Simulation summary

Experiment gives CsK2Sb (cubic, AlCu2Mn type, Fm-3m) a band gap of 1.0 eV (p-type). According to DD-RSH-CAM, CsK$_2$Sb in Fm$\bar{3}$m, #225 (-1% (001) biaxial strain) has a calculated bandgap of 1.70 eV.
According to DFT-PBEsol, RbLiMgO$_2$ in C2/m, #12 has an incompressibility of 56 GPa.